DFT results

Task: estimate the rev-vdW-DF2 result for the reaction Ir(MeCp)(chd)* + O* → Ir(MeCp)* + cyclo[CH(O)CHCH2CH2CHCH]* on Ir(111) precovered with 7.4 O per nm² (1.61 nm² cell, chd: 1,3-cyclohexadiene) (remark: this method missed its lab check on clean surfaces' barriers; an adsorbed state may be short-lived; the path may rise further; only an estimate, as no saddle converged).
Answer: activation barrier from the separately adsorbed reactants 1.37 eV

Task: estimate the RPBE//rev-vdW-DF2 result for the reaction cyclo[CCH2CH2CH(O)CHCH2CH2CH]* + O* → cyclo[CCH(O)CH2CH2CCHCH2CH2]* + OH* on Ru(0001).
Answer: activation barrier from the separately adsorbed reactants 1.45 eV